Simulation summary

V2CO [P4/mmm]; r²SCAN+rVV10 (remark: not the ground state; doubtful); net moment 0.31 μB per atom
Pb₂MnO₂Cl₂ [I4/mmm, no. 139]; LDA+U; net moment 0.70 μB per atom